Computed values

1. splitting of surface-bound SiCl3I into surface-bound SiCl2I and one chlorine adatom on the molybdenum/silicon-terminated (110) face of tetragonal MoSi2: RPBE//rev-vdW-DF2 (remark: not checked against measurements) energy of reaction with all species adsorbed separately -0.66 eV
2. sinoite (disilicon dinitride oxide), Sc_Si, charge +1, spin 1, about C1 symmetry, nucleus: Si with 1 O at 1.59 Å and 3 N at 1.70 to 1.73 Å, 4.38 Å from the atom with the most spin: PBEsol on HSE06 geometries site spin magnetisation (Voronoi-cell integration) -0.003 electrons